DFT results

[optPBE-vdW] Ti3S3Se2Te in P3m1: formation energy = -1.25 eV per atom
[PBEsol] monoclinic BaPbCdO2Cl2 in Cm: formation energy = -1.74 eV per atom